Computed values

Calculations on argon at an interstitial site (Ar_i) in monoclinic arsenic(III) selenide with r2SCAN+rVV10 (remark: the guest may have taken a host atom's site) yield an Ar–Se nearest-neighbour bond length for charge +2 of 3.27 Å.